Calculations on ordered KNaSi0.25Ge0.75As2 (#5) with PBE yield a ΔHf of -0.34 eV atom⁻¹.
With LDA, we obtain for the neutral point defect Ga_Y in yttrium indium gallium nitride (YIn2GaN4) (#8) (32 atoms per supercell) a computed widest DOS gap near the Fermi level EF of 0.409 eV and a computed occupied-unoccupied gap of 0.409 eV.
Calculations on ordered In0.5Ga0.5P0.5As0.5 (#160) with PBE0 yield a computed widest DOS gap near the Fermi level EF of 1.609 eV and a computed occupied-unoccupied gap of 1.609 eV.
Calculations on the neutral point defect Li_i in ordered Si0.5Ge0.5 (#36) (+2.4% biaxial (10-10) strain, 32-atom supercell, Ge-rich conditions) with PBEsol yield an energy of formation of -0.03 eV.
With PBEsol, we obtain for a (11-20)-oriented surface of Bi3Se2S (#164) (film thickness 6.8 Å) a surface formation energy of 0.39 J/m^2.
Calculations on Pt10In2AsP (Pmmm) with PBEsol yield a computed band-gap energy of 0.00 eV.
With rVV10, we obtain for a sheet of SnCuO2 (P4mm) (1 layer) a cleavage energy of 0.39 J/m^2.
With PBE, we obtain for the point defect Co_Fe in B27 FeB (25% Co doping) an average DOS within approximately ±0.4 eV of the Fermi level of 0.731 states/eV per atom, a spin polarization around the Fermi energy of -57.20 %, a net spin magnetization integrated over the cell of 3.426 μ_B and a largest local spin magnetic moment μ_spin of 1.250 μ_B.